Simulation summary

* orthorhombic KF·2H2O (Pmc2_1, orthorhombic): r2SCAN index of refraction for a-polarized light 1.381, n_b 1.374, refractive index for light polarized along the c axis 1.387; vs lab value: refractive index 1.352 (at 589 nm)
* Ca3SiO5 (P63mc): r2SCAN n (E ⊥ c) 1.733, refractive index for light polarized along the c axis 1.737; vs lab value: Ca3SiO5 (hatrurite, R3m): refractive index 1.718 (at 589 nm, along c); Ca3SiO5 (hexagonal, R3m): refractive index 1.722 (at 589 nm, in the basal plane)